DFT results

| Compound | Space group | Functional | Calculated band-gap energy [eV] |
|---|---|---|---|
| HgSiO<sub>3</sub> | P6<sub>3</sub>/m | r2SCAN0 | 5.6 |
| MgB<sub>2</sub>C<sub>2</sub> | Cmce | HSE | 1.9 |
| Ga<sub>2</sub>SnTe | I-42d | HSE | 0.7 |
| y-YDS | - | DD-r2SCANH with spin-orbit coupling | 8.8 |
| SrIn<sub>2</sub>P<sub>2</sub> | P6<sub>3</sub>/mmc | G0W0 with spin-orbit coupling | 1.1 |
| titanium orthosilicate | Cmmm | HSE | 2.8 |
| ordered Sn<sub>0.5</sub>Ge<sub>0.5</sub>Te | Fd-3m | HSE06 with spin-orbit coupling | 0.2 |
| Mn3Ni2Zn | C2/m | r²SCAN | 0.0 |
| barium zinc oxide | P3<sub>1</sub>21 | r²SCAN | 2.9 |
| Si<sub>2</sub>O(BO<sub>3</sub>)<sub>2</sub> | C2 | GW (G0W0 from r2SCAN) | 9.6 |
| KVCl<sub>6</sub> | I-4 | HSE | 1.9 |
| NaZnSnSb | P2<sub>1</sub>2<sub>1</sub>2<sub>1</sub> | HSE | 0.6 |
| thallium dilead pentabromide | I4/mcm | r2SCAN+rVV10 | 3.3 |
| Na<sub>4</sub>CdP<sub>2</sub> | I2<sub>1</sub>2<sub>1</sub>2<sub>1</sub> | HSE | 1.1 |
| Bi<sub>4</sub>MnS<sub>7</sub> | P-3m1 | HSE | 1.4 |
| WRe<sub>3</sub>Ru<sub>2</sub>B<sub>9</sub> | P6<sub>3</sub>mc | HSE | 0.0 |